AlGeSe3 (R-3), neutral vacancy on the Se sublattice (VSe), Se-rich by HSE06+D3 → E_f 1.78 eV
Na2Sr3O4 (R-3m) by HSE06 → computed minimum direct band gap 4.73 eV
Ta14Te7Se19 (R3) by a learned potential, on slabs that it relaxed and DFT didn't → weighted surface energy ⟨γ⟩ from the Wulff construction (slabs optimised with an ML potential, not with DFT) 0.62 J/m2, percentage area of the dominant form in the equilibrium habit, from slabs optimised with a machine-learned interatomic potential and not DFT 44 %, flatness of the equilibrium crystal shape from slabs relaxed with a machine-learning potential rather than DFT 2.59, equilibrium crystal shape (ECS) elongation from MLFF-relaxed slabs without DFT relaxation 1, sphericity Ψ of the Wulff construction from slabs optimized with a machine-learned interatomic potential and not with DFT 0.80
Pb2CuNb3O10 (I41/amd) by r2SCAN → magnetic moment 0.00 μ_B/atom